DFT results

We ran ωB97M-V//ωB97X-D3(BJ) on the gas-phase dissociation InMe2(SiH3)⁺ → InMe(SiH3) + CH3⁺ (remark: not checked against measurements) and found that its 0 K dissociation energy is 4.45 eV.